{"formula": "Be6S5O", "sg": "P31m", "xc": "SevenNet-l3i5 (machine-learned potential)", "bulk elastic modulus [GPa]": 102}
{"formula": "Na2PtI2Br4", "sg": "P-1", "xc": "HSE06+D3(BJ)", "bulk elastic modulus [GPa]": 18}
{"formula": "MgSnSeO6", "sg": "P312", "xc": "DFT-PBEsol", "bulk elastic modulus [GPa]": 122}
{"formula": "InGaBSb3", "sg": "Cm", "xc": "DFT-PBEsol", "bulk elastic modulus [GPa]": 59}
{"formula": "CaHfNi2", "sg": "P4/mmm", "xc": "PET-OMat-S (machine-learned potential)", "bulk elastic modulus [GPa]": 72}
{"formula": "Ga4TeSe2S", "sg": "Cm", "xc": "rVV10", "bulk elastic modulus [GPa]": 30}
{"formula": "Ir2NiGa", "sg": "P4/mmm", "xc": "DFT-HSE06", "bulk elastic modulus [GPa]": 279}
{"formula": "YIn2Al", "sg": "P4/mmm", "xc": "PET-OMAD-S (machine-learned potential)", "bulk elastic modulus [GPa]": 67}
{"formula": "K2CaTe2", "sg": "Ibam", "xc": "DFT-PBEsol", "bulk elastic modulus [GPa]": 15}
{"formula": "CsAlSi", "sg": "P-6m2", "xc": "DFT-PBEsol", "bulk elastic modulus [GPa]": 32}
{"formula": "Ir2NiPt2", "sg": "R-3m", "xc": "DFT-PBEsol", "bulk elastic modulus [GPa]": 305}
{"formula": "AuP", "sg": "Imma", "xc": "DFT-PBEsol", "bulk elastic modulus [GPa]": 60}
{"formula": "Cr2MoSi", "sg": "Ama2", "xc": "DFT-PBEsol", "bulk elastic modulus [GPa]": 263}
{"formula": "Pb6SSe5", "sg": "C2/m", "xc": "PET-OMAD-S (machine-learned potential)", "bulk elastic modulus [GPa]": 48}
{"formula": "Rb4Au4Se3S", "sg": "Imm2", "xc": "PET-OMAD-S (machine-learned potential)", "bulk elastic modulus [GPa]": 14}
{"formula": "MgIn3", "sg": "Pm-3m", "xc": "DFT-r2SCAN", "bulk elastic modulus [GPa]": 45}
{"formula": "CaZnSi2N4", "sg": "I-4", "xc": "PET-OMAD-S+D3(BJ) (machine-learned potential)", "bulk elastic modulus [GPa]": 162}
{"formula": "K2HSCl", "sg": "P2_1/m", "xc": "PET-MAD-S 1.6 (machine-learned potential)", "bulk elastic modulus [GPa]": 17}
{"formula": "Sr2PtAl", "sg": "R3m", "xc": "HISS", "bulk elastic modulus [GPa]": 25}
{"formula": "Mo2IrAl9", "sg": "P312", "xc": "DFT-PBEsol", "bulk elastic modulus [GPa]": 145}
{"formula": "Li2Al2TeSe3", "sg": "C2", "xc": "DFT-PBEsol", "bulk elastic modulus [GPa]": 36}
{"formula": "CdSbSe3", "sg": "R-3", "xc": "rVV10", "bulk elastic modulus [GPa]": 29}
{"formula": "Ti4S7Te", "sg": "R3m", "xc": "PET-MAD-S 1.6 (machine-learned potential)", "bulk elastic modulus [GPa]": 49}
{"formula": "Ag3AsS4", "sg": "I-42m", "xc": "DFT-PBEsol", "bulk elastic modulus [GPa]": 65}
{"formula": "MgHfGeO5", "sg": "Cmc2_1", "xc": "DFT-PBEsol", "bulk elastic modulus [GPa]": 157}
{"formula": "Sn5Si7", "sg": "P3m1", "xc": "DFT-PBEsol", "bulk elastic modulus [GPa]": 63}
{"formula": "Hg3Se2Te", "sg": "P3m1", "xc": "PET-OMat-S (machine-learned potential)", "bulk elastic modulus [GPa]": 37}
{"formula": "Mg4Zn3O7", "sg": "I4/mmm", "xc": "PET-OMat-S (machine-learned potential)", "bulk elastic modulus [GPa]": 157}
{"formula": "Ti3Ge", "sg": "Cmcm", "xc": "DFT-PBEsol", "bulk elastic modulus [GPa]": 134}
{"formula": "ScRu2P2", "sg": "I4/mmm", "xc": "DFT-PBEsol", "bulk elastic modulus [GPa]": 203}
{"formula": "Ta2WRu", "sg": "F-43m", "xc": "DFT-r2SCAN", "bulk elastic modulus [GPa]": 263}
{"formula": "LuHTeSe", "sg": "Pm", "xc": "PET-MAD-S 1.6+D3(BJ) (machine-learned potential)", "bulk elastic modulus [GPa]": 26}